Computed values

formula  symmetry  system  functional  remark  result
amorphous SiBCN with 8% H (modelled as Si28B24N54C8H10)  -  reaction B-C + HF → B-F + H-C of one molecule with one B-C bond, at one 1.61 Å bond picked as typical, with the attacked B bonded to 2 N and 1 C, and the leaving C to 1 B and 3 Si at angles of 102°, 110° and 132° to the bond  r2SCAN on r2SCAN+rVV10 geometries  barely checked against measurements; the glass is a bond-switching model; this glass's gap and easiest reactions may be those of defects; probably about 0.2 eV too low, to judge by coupled cluster on molecules  TS energy (relative to the isolated molecule and bare glass) 1.44 eV; E_act with respect to the molecule's most favorable state next to the bond 2.02 eV
amorphous SiO₂ film surface with an areal OH density of 4.1/nm²  -  reaction [C4H10O2Si]H* + HfCp(NMe2)3 → [C4H10O2Si]Hf(C5H5)(NMe2)2* + HNMe2 (HfCp(NMe2)3 = (cyclopentadienyl)tris(dimethylamido)hafnium) at a full inhibitor layer of butyltrihydroxysilane (bound by Si(nBu)(OH)3 + H* → SiC4H11O2* + H2O; 2.8 per nm²), less one molecule per cell,, 1.45 nm² supercell, gas pressure 10 Pa  transition-state theory on HSE06-D3(BJ)//r2SCAN+rVV10  not checked against measurements; one patch of a glass that a learned potential made; the slab has a lower form; with estimated vibrations  log k_b (base 10, backward reaction, s⁻¹) at 250 °C 7.2; log10 of the reaction probability at 250 °C 0.0
otherwise unpassivated Si(001)-(2×1)  -  reaction Si2H5* → SiH2* + SiH3* (decomposition of an adsorbed fragment; the group's SiH3 moves to a surface Si atom that is three or more bonds from its site, and its Si atom bonds to a surface Si atom that is two bonds from its site) at the two atoms of one dimer (Si-Si2H5 and Si-H), 2.36 nm² simulation cell  r2SCAN+rVV10  this method missed its lab check on barriers; a state with two lone dangling bonds may have a lower, spin-polarized form; other bonds change too  E_a 1.47 eV; reverse activation barrier E_a(rev) 2.21 eV
dissociative (e,2e) reaction of gas-phase WH₂Cl₃ leading to neutral WHCl₃ and the H⁺ ion  -  -  CCSD(T)//ωB97X-D3(BJ)  not checked against measurements; a structure keeps a stray imaginary mode  thermochemical onset at 0 K 15.80 eV
amorphous In-Ga-Zn oxide (In:Ga:Zn = 1:1:2)  -  O atom (bonded to 2 In, 1 Ga and 1 Zn; 3.96 Å from the defect) at interstitial H (charge +1; as a hydroxyl; nearest metals Zn at 2.3 Å, Zn at 2.5 Å, Ga at 2.5 Å, In at 2.9 Å and Ga at 3.0 Å)  r2SCAN meta-GGA  not checked against measurements; a learned potential made the glass; without the cell's charged background, about 0.2 eV higher per unit of positive charge; with the core hole its sign may differ  initial-state oxygen 1s core-electron binding energy minus its mean value in the film without defects 0.66 eV; O 1s binding energy shift in the initial-state approximation, relative to the same atom without the defect 0.12 eV
MgCp2 adsorbed on TiN(111), with a full layer of O in the places of the next N  -  coverage 1.08 per nm², intact  r2SCAN+rVV10  an idealized termination  d_min(C_ads···Ti_surf), nonbonded 3.66 Å
gas-phase reaction Ir(acac)3 → Ir(acac)2(CH3) + CH3C(O)CHCO  -  acac: acetylacetonate  ωB97M-V//PBE0-D3(BJ)  not checked against measurements  reaction enthalpy at 298 K 223.3 kJ mol⁻¹
elementary step *AlCl + *H → *Al + *HCl over Mo(110)  -  -  RPBE//rev-vdW-DF2  this method puts whole depositions too far uphill  reaction energy E_rxn, non-interacting separate adsorbates 2.34 eV
AlN(0001), with NH2 on three in four of the top Al atoms and NH3 on the rest  -  reaction Ru(dmbd)(CO)3 → Ru(dmbd)(CO)2* + CO (Ru(dmbd)(CO)3 = tricarbonyl(2,3-dimethylbutadiene)ruthenium), 1.00 nm² cell  HSE06-D3(BJ)//r2SCAN+rVV10  r2SCAN+rVV10 missed its lab check on barriers; a lower path may exist; the polar slab has an unscreened field; the saddle may be that of another motion  energy barrier with respect to the adsorbed state 1.87 eV; E_TS − E(separated reactants) 1.19 eV
isolated slab with 6 metal-atom layers built from bulk ferroelectric Pca21 Hf₀.₅Zr₀.₅O₂ in the (100) orientation  -  polar axis c, Hf and Zr in alternate planes, 1×2 cell, bare, doped with 2 Gd for Hf and 1 O vacancy per 51 Å² cell, dopants in the second cation layer at the face with the lower vacuum level before doping  r2SCAN on r2SCAN+rVV10 geometries  not checked against measurements; the doped film is only metastable  dopant solution energy (bixbyite Gd₂O₃ consumed, monoclinic HfO₂ formed) 0.602 eV per Gd; change in the vacuum-level step ΔE_vac due to doping (high-E_vac minus low-E_vac surface, labeled before doping) 0.39 eV
the second intermediate in the aqueous cleavage of the Si-H bond of Si(SiH3)3-H (a cluster model of silicon) by OH⁻ with N(CH3)4⁺  -  3 further explicit waters, etchant at 1 mol/L, its parts already together, associative path; at this point: with the bond broken and a new group on the center  ωB97M-V/SMD//B3LYP-D4  -  net atomic charge of the silicon centre from intrinsic atomic orbitals 0.51 e; intrinsic atomic orbital (IAO) charge of the departing hydrogen -0.63 e; Si-O Wiberg bond order (new bond) 0.77
the gas-phase reaction [ZnCl(NMe2)]2 → 2 ZnCl(NMe2)  -  -  r2SCAN-D4//PBE0-D3(BJ)  not checked against measurements  Δ_dissH(298 K) 173.2 kJ mol⁻¹
amorphous Si₃N₄ with surface densities of 4.3 NH₂ and 4.3 NH per nm²  -  tricarbonyl(trimethylenemethane)ruthenium adsorbed on a full inhibitor layer of butanoic acid (bound by nPrCOOH + NH2* → C4H7O2* + NH3; 4.3 per nm²), 1.16 nm² supercell, gas pressure 10 Pa  transition-state theory on r2SCAN+rVV10  not checked against measurements; one patch of a glass that a learned potential made; the slab has a lower form; with estimated vibrations  log10 θ_mol,eq (fractional, non-reactive) at 250 °C -9.1
reaction Si(OH)₄(g) + e⁻ → Si(OH)₃⁻(g) + OH(g)  -  -  B2GP-PLYP-D3(BJ)//ωB97X-D3(BJ)  not checked against measurements  thermochemical onset at 0 K 4.57 eV
fluorinated rutile TiO₂(110) with terminal and bridging F coverages of 5.2 and 5.2 nm⁻²  -  surface O atom (bonded to 3 Ti; 3.1 Å below the surface's top heavy atom; one of 6 alike)  HSE06 ΔSCF on r2SCAN+rVV10 geometries  its lab check passed, but had no case like this; one of several forms of this termination; the surface is metastable, as it has a lower form  E_B(O 1s) (E_vac = 0, calibrated to one experimental line) 538.03 eV; oxygen 1s core-electron binding energy shift (ΔCEBE) from the same level in the substrate 0.80 eV
three-step thermal ALD of Ir on Ir(111) ([Ir(chd)(MeCp)] → O₂ → NH₃)  -  doses: 10 Pa for 2 s then 100 Pa for 10 s then 100 Pa for 10 s, with 5 s purges, chd: 1,3-cyclohexadiene  a mean-field microkinetic model on rev-vdW-DF2 (worse than guessing on published processes)  this model missed its lab check; the model has no sink for the precursor's carbon, so any that stays limits growth; rests on which adsorbates are assumed to crowd each other; the precursor may go on decomposing, so the real window may end far lower; the film may be impure  minimum temperature of the ALD window, scanned from 50 to 400 °C 225 °C
Mn5 cluster adsorbed on monolayer WS₂  -  putative global minimum, unreacted with the surface  r2SCAN+rVV10  this method missed its lab check  energy per atom to break the cluster up completely into isolated adatoms on the surface 0.98 eV; reaction energy for cluster(N) → cluster(N−1) + isolated adatom, all adsorbed 1.23 eV; per-atom atomization energy of the supported cluster, to free atoms and the bare surface 1.63 eV
gaseous AlH3(PH3)  -  -  PBE0-D3(BJ)  -  d(Al-H), centre to ligand 1.596 Å; d(Al-P), centre to ligand 2.515 Å; central Al atomic charge from intrinsic atomic orbitals 0.39 e; QTAIM atomic charge q(Al) at the central atom 2.22 e
a shorted capacitor of polar (Pca21) Hf0.5Zr0.5O2 (001) between Mo(110) electrodes  -  8 cation planes thick, ordered alloy, bcc Mo strained to fit the film, abrupt single-domain model, polarization counted from cubic fluorite, polarized from bottom to top, with one O vacancy between cation planes 2 and 3 from the bottom, on a site that is fourfold in the bulk, one per 79 Å², neutral cell  LDA on r2SCAN+rVV10 geometries  not checked against measurements  ΔE_vac (ref. O₂, 0 K, uncorrected) 6.40 eV
amorphous In-Ga-Zn oxide (In:Ga:Zn = 2:3:1)  -  O atom (bonded to 1 In, 1 Ga and 1 Zn; 2.97 Å from the defect) at an O vacancy (charge 0; the missing O was bonded to 2 In, 1 Ga and 1 Zn; nearest metals Ga at 1.6 Å, In at 1.7 Å, Zn at 2.1 Å, In at 2.5 Å and In at 3.5 Å)  LAK on r2SCAN geometries  such values missed their lab check; a learned potential made the glass  ¹⁷O quadrupole coupling C_Q (eQV_zz/h) 4.56 MHz
reaction Ru(C2H4)Cp(CO)2* → RuCp(CO)2* + C2H4* on Ru(10-15)  -  -  harmonic transition-state theory on RPBE//rev-vdW-DF2  the saddle is mainly another motion than the bond's breaking  log10 of the forward rate coefficient in s⁻¹ at 200 °C 13.0; log10 of the forward rate coefficient in s⁻¹ at 300 °C 13.1; log10 of the forward rate coefficient in s⁻¹ at 400 °C 13.1; log10 of the reverse rate constant in s⁻¹ at 300 °C, per site at unit coverages -0.8
bare monoclinic-phase ZrO₂ (-111) substrate  -  surface Zr atom (bonded to 6 O, and to Cl of the adsorbate; 1.3 Å below the adsorbate-free surface's top heavy atom; one of 2 alike) beside reacted Cl2 (split into Cl (on O) and Cl (on Zr)), adsorbed at an areal density of 0.75/nm²  r2SCAN+rVV10  other products may be lower  distance from Zr to its nearest bonded O neighbour 2.04 Å; distance from Zr to its farthest bonded O neighbor 2.23 Å; distance from surface Zr to the bonded Cl atom of the adsorbate 2.58 Å
Cu3AsSe4  I-42m  r2SCAN structure  LAK + Boltzmann transport with a constant mean free path  the same calculation in r2SCAN missed its lab check; a component's sign depends on the scattering that is assumed  low-field Hall coefficient R_0 for H ∥ a at T = 295 K 15.8 ×10⁻¹⁰ m³/C; R_H (ordinary, B → 0, B ∥ c, T = 295 K, negative if electron-like) 3.65 ×10⁻¹⁰ m³/C; ordinary Hall effect (OHE) coefficient averaged over orientations at 295 K (weak field, negative for electrons) 11.8 ×10⁻¹⁰ m³/C
Al in place of one Si atom 4.2 Å below the Ru/Si-terminated CsCl-type RuSi(110) surface  -  -  BEEF-vdW on rescaled rev-vdW-DF2 geometries  the same calculation in rev-vdW-DF2 missed its lab check on pure metals  substitution energy of Al for Si relative to bulk Al and bulk Si -0.49 eV
CH2NCH adsorbed on Hf/N-terminated HfN(100)  -  -  r2SCAN+rVV10//rev-vdW-DF2  the same calculation in rev-vdW-DF2 missed its lab check; the program warned about an electronic state  formation energy E_f with respect to gaseous CH₄, NH₃ and H₂ 2.63 eV
gas-phase dissociation Cu(nacnac)(CO) → Cu(nacnac) + CO  -  nacnac: N,N'-dimethyl-2,4-pentanediiminato  ωB97M-V//ωB97X-D3(BJ)  not checked against measurements  bond dissociation energy at 0 K 1.21 eV
BAs  F-43m, cubic  under [110] uniaxial tensile stress  r2SCAN meta-GGA  -  strain energy at 1% tensile strain 1.3 meV atom⁻¹; strain energy at 2.5% tensile strain 8.1 meV atom⁻¹; strain energy at 5% tensile strain 30.5 meV atom⁻¹; strain energy at 7.5% tensile strain 64.7 meV atom⁻¹; strain energy at 10% tensile strain 108.7 meV atom⁻¹; strain energy at 12.5% tensile strain 160.3 meV atom⁻¹
MgO  -  titanium-on-magnesium substitution (Ti_Mg), charge +2, defect conc. 1E20 cm-3, w/o free-carrier scattering  r2SCAN + T-matrix and Boltzmann transport  this method missed its lab check on dopants that give free carriers; the defect's scattering is probably a little low  ⟨τ_ph-def⁻¹⟩ at 2 THz (IFC perturbation only) 0.062 ns⁻¹; ⟨τ_ph-def⁻¹⟩ at 3 THz (IFC perturbation only) 0.34 ns⁻¹; ⟨τ_ph-def⁻¹⟩ at 4 THz (IFC perturbation only) 0.98 ns⁻¹; ⟨τ_ph-def⁻¹⟩ at 6 THz (IFC perturbation only) 11 ns⁻¹; ⟨τ_ph-def⁻¹⟩ at 8 THz (IFC perturbation only) 79 ns⁻¹; ⟨τ_ph-def⁻¹⟩ at 12 THz (IFC perturbation only) 160 ns⁻¹
SiI3N(C(CH3)(NCH(CH3)2))(CH(CH3)2) adsorbed on Ni-terminated δ-Ni2Si(100) (axes b < a < c)  -  -  rev-vdW-DF2  this method missed its lab check; a lower, chelated state may have been missed  adsorption energy (negative values indicate binding) -1.94 eV; E_f vs. CH₄(g), NH₃(g), SiH₄(g), HI(g) and H₂(g) 2.14 eV
SiI₃OH* on the Si-terminated hexagonal MoSi₂(10-11) surface  -  -  rev-vdW-DF2  -  ΔE_ZPE,ads 0.01 eV; net charge of the adsorbed species by Bader analysis 0.02 e; ΔΦ (after minus before adsorption) at one adsorbate per 1.07 nm² -0.12 eV; highest adsorbate normal-mode frequency (harmonic approximation) 3329 1/cm
C54 TiSi₂  Fddd, orthorhombic  r²SCAN geometry, a < b < c setting  r2SCAN meta-GGA  -  product of bulk resistivity and electron mean free path for current along a, with constant mean free path 10.7 ×10⁻¹⁶ Ω m²; ρ₀λ product along b (constant mean free path approximation) 12.1 ×10⁻¹⁶ Ω m²; (ρ₀λ)_c, constant mean free path 13.9 ×10⁻¹⁶ Ω m²; resistivity × mean free path (constant MFP, based on direction-averaged conductivity) 12.1 ×10⁻¹⁶ Ω m²
bare tungsten(110)  -  MoCl5 adsorbed on a full inhibitor layer of trimethylamine (bound by NMe3 → C3H8N* + ½ H2; 3.4 per nm²), 1.48 nm² periodic slab model  transition-state theory on r2SCAN+rVV10  not checked against measurements; with estimated vibrations  Arrhenius activation energy of molecular desorption at 400 °C 3.67 eV; log10(ν_des / s⁻¹) for desorption of the intact molecule at 400 °C 18.7; log10 of the molecular desorption rate constant in s⁻¹ at 250 °C -16.7; log10 of the molecular desorption rate constant in s⁻¹ at 400 °C -8.8; log10 of the molecular desorption rate constant in s⁻¹ at 550 °C -3.8